formula, symmetry, method, result
chalcopyrite CuAlTe₂, -, r2SCAN, G_Hill 27.39 GPa; aggregate Young's modulus Y (VRH) 70.59 GPa; elastic constant C11 79.82 GPa; elastic constant C12 43.43 GPa; elastic constant C13 44.12 GPa; elastic constant C33 78.15 GPa
tetragonal Ba₂HfSe₄, I4/mmm, PET-OMAD-S (machine-learned potential), G_Hill 24.43 GPa; aggregate Young's modulus Y (VRH) 63.23 GPa; elastic constant C11 108.9 GPa; elastic constant C12 20.01 GPa; elastic constant C13 26.52 GPa; elastic constant C33 96.96 GPa
Cd4O2TeSe, I-4, PBEsol, "G_Hill 13.93 GPa; aggregate Young's modulus Y (VRH) 39.20 GPa; highest zone-center phonon frequency of the computed cell 415.8 cm⁻¹; E_mix (ref. Cd₂OSe and Cd₂OTe, both I4̄2d) 5.675 meV/atom; Voigt-Reuss-Hill Poisson ratio ν_VRH 0.407; longitudinal sound speed in the polycrystalline material 3.729 km s⁻¹"
AlSnTe, C2/m, rVV10, G_Hill 13.44 GPa; aggregate Young's modulus Y (VRH) 34.65 GPa; Voigt-Reuss-Hill Poisson ratio ν_VRH 0.289
orthorhombic HfZr₂Fe, Cmc2₁, SevenNet-0 (machine-learned potential), "G_Hill 13.94 GPa; aggregate Young's modulus Y (VRH) 39.86 GPa; highest zone-center phonon frequency of the computed cell 186.9 cm⁻¹; E_mix (ref. Zr₃Fe and Hf₃Fe, both Cmcm) -2.059 meV/atom; Voigt-Reuss-Hill Poisson ratio ν_VRH 0.430; longitudinal sound speed in the polycrystalline material 3.613 km s⁻¹"
tetragonal Ta₃W₄, I4/mmm, PET-MAD-S 1.6 (machine-learned potential), G_Hill 88.96 GPa; aggregate Young's modulus Y (VRH) 230.7 GPa; elastic constant C11 306.8 GPa; elastic constant C12 129.6 GPa; elastic constant C13 139.7 GPa; elastic constant C33 271.8 GPa
Hf3ZrO2, C2/m, MACE-MPA-0 (machine-learned potential), G_Hill 84.31 GPa; aggregate Young's modulus Y (VRH) 221.6 GPa; highest zone-center phonon frequency of the computed cell 406.0 cm⁻¹; Voigt-Reuss-Hill Poisson ratio ν_VRH 0.314; longitudinal sound speed in the polycrystalline material 5.136 km s⁻¹; transverse sound velocity vt of the polycrystalline aggregate 2.674 km s⁻¹
monoclinic SnPb₃GeSi, Cm, SevenNet-l3i5 (machine-learned potential), "G_Hill 6.54 GPa; aggregate Young's modulus Y (VRH) 18.49 GPa; highest zone-center phonon frequency of the computed cell 332.2 cm⁻¹; E_mix (ref. SnGe₄Si and SnPb₄Si, both Cm) 32.42 meV/atom; Voigt-Reuss-Hill Poisson ratio ν_VRH 0.414; longitudinal sound speed in the polycrystalline material 2.587 km s⁻¹"
Sr2Ag6In, P-3m1, PET-MAD-S 1.6 (machine-learned potential), G_Hill 12.40 GPa; aggregate Young's modulus Y (VRH) 34.55 GPa; elastic constant C11 67.83 GPa; elastic constant C12 39.60 GPa; elastic constant C13 50.74 GPa; elastic constant C33 72.86 GPa
Hf2ZrTi5N8, R3m, PET-OMAD-S (machine-learned potential), G_Hill 149.6 GPa; aggregate Young's modulus Y (VRH) 375.1 GPa; elastic constant C11 441.7 GPa; elastic constant C12 131.7 GPa; elastic constant C13 186.1 GPa; elastic constant C33 393.8 GPa
tetragonal Cd₅S₄Se, I4̄, SevenNet-0+D3(BJ) (machine-learned potential), G_Hill 9.63 GPa; aggregate Young's modulus Y (VRH) 27.33 GPa; elastic constant C11 65.06 GPa; elastic constant C12 48.67 GPa; elastic constant C13 52.79 GPa; elastic constant C33 62.26 GPa
Sr2Ag3ZnAl4, P-4m2, PET-OMAD-S (machine-learned potential), G_Hill 26.71 GPa; aggregate Young's modulus Y (VRH) 69.98 GPa; elastic constant C11 102.7 GPa; elastic constant C12 26.90 GPa; elastic constant C13 50.36 GPa; elastic constant C33 93.49 GPa